{"formula": "Na2MgMn3O8", "sg": "R-3m, no. 166", "xc": "GGA-PBE", "ΔHf [eV per atom]": -1.87}
{"formula": "CoCuAl5", "sg": "Cm, no. 8", "xc": "LAK", "remark": "doubtful: it includes the strain energy of another functional's geometry", "ΔHf [eV per atom]": -0.12}
{"formula": "VSn2S6", "sg": "P-3m1, no. 164", "case": "+2% (0001) biaxial strain", "xc": "PBE+D3(BJ)", "total magnetic moment per atom [μB/atom]": 0.11}
{"formula": "K2CdH2Br2", "sg": "P4/mmm", "xc": "PBE+D3(BJ)", "theoretical Eg^dir [eV]": 2.779}